Calculated properties

formula, space group, system, method, result
AgZn3GaS5(01-1) surface, P1, -, DFT-r2SCAN, surface energy 0.45 J/m^2
Y3CuGe3(001) surface, Imm2, -, DFT-r2SCAN, surface energy 0.93 J/m^2
La3Si(010) surface, Pnma, -, DFT-PBEsol, surface energy 0.93 J/m^2
VFe3Al2, P-3m1, (11-20) surface, RPBE, RPBE ΔE_ads(*C) 1.37 eV; RPBE ΔE_ads(*O) -1.33 eV; DFT-RPBE ΔΔE_ads(C − O) 2.71 eV
Ag2HgSiTeSe3, Cm, -, DFT-r2SCAN, electronic contribution to the dielectric constant from r2SCAN 9.49
BiAs(01-15) surface, R3m, -, r²SCAN+D4, surface energy 0.48 J/m^2
Pd8Ge2As(20-1) surface, C2/m, -, DFT-r2SCAN, workfunction 4.75 eV
Ti4GaN2, P63/mmc, "neutral N vacancy, N-rich regime", DFT-r2SCAN, E_form 4.72 eV